Compound	System	Method	Remark	Result
am-InGaZnO4	O atom (of a hydroxyl; neighbours Ga at 1.86 Å (which has 5 O), In at 2.17 Å (6 O); H at 1.035 Å; 1.03 Å from the defect) at interstitial H (charge +1; as a hydroxyl; nearest metals Ga at 2.3 Å, Zn at 2.6 Å, In at 2.8 Å, In at 2.9 Å and In at 3.0 Å)	HSE06 on r2SCAN geometries	such values missed their lab check; a learned potential made the glass; includes a lasting rearrangement of the glass; the sign means little, as η is near 1	NQCC C_Q for ¹⁷O 3.80 MHz; electric field gradient asymmetry parameter 0.80
α-cristobalite SiO2(101) with 4.9 single silanols per nm²	band of the Hf-Cl stretch of Cl bonded to Hf (one mode per cell) at the reacting site after the step Hf-O-H* + HfCl4 → Hf-O-HfCl3* + HCl (earlier: HfCl4 binds at O-H and loses Cl as HCl, then H2O replaces the grafted group's Cl with OH, releasing HCl (three times)), 1.6 nm² cell	rev-vdW-DF2	not checked against measurements; the product may have lower forms; less sure, as it couples to atoms that were held	integrated IR absorption intensity per cell, polarised along the surface normal 0.5 km/mol